Simulation summary

1. gas-phase reaction AlH2Cl + H2 → AlH3 + HCl: ωB97X-D3(BJ) Al-Cl distance (reacting bond in the first reactant) 2.10 Å, Al-Cl Mayer bond order (reacting bond in the first reactant) 1.18, Hirshfeld charge on the Al in the first reactant 0.52 e, H-H distance (reacting bond in the second reactant) 0.76 Å, H-H Mayer bond order (reacting bond in the second reactant) 1.00